Compound	Space group	Method	Remark	Result
Sr3LaFe2O8	Amm2	r²SCAN+U	-	44 component of the elastic stiffness tensor in Voigt notation 78.5 GPa; 55 component of the elastic stiffness tensor in Voigt notation 77.4 GPa; 66 component of the elastic stiffness tensor in Voigt notation 76.5 GPa
BiBa₂As₂	No. 65	r²SCAN+rVV10	elastically unstable	44 component of the elastic stiffness tensor in Voigt notation 15.2 GPa; 55 component of the elastic stiffness tensor in Voigt notation 21.1 GPa; 66 component of the elastic stiffness tensor in Voigt notation -12.3 GPa
In₂BaO₄	No. 14	r²SCAN	-	44 component of the elastic stiffness tensor in Voigt notation 54.1 GPa; 55 component of the elastic stiffness tensor in Voigt notation 30.3 GPa; 66 component of the elastic stiffness tensor in Voigt notation 35.0 GPa; 15 component of the elastic stiffness tensor in Voigt notation -0.1 GPa; 25 component of the elastic stiffness tensor in Voigt notation 9.8 GPa; 35 component of the elastic stiffness tensor in Voigt notation 8.9 GPa
ZnBeTe2	I-42d	r²SCAN+rVV10	-	11 component of the elastic stiffness tensor in Voigt notation 87.5 GPa; 12 component of the elastic stiffness tensor in Voigt notation 41.8 GPa; 13 component of the elastic stiffness tensor in Voigt notation 41.4 GPa; 33 component of the elastic stiffness tensor in Voigt notation 84.7 GPa; 44 component of the elastic stiffness tensor in Voigt notation 42.3 GPa; 66 component of the elastic stiffness tensor in Voigt notation 42.8 GPa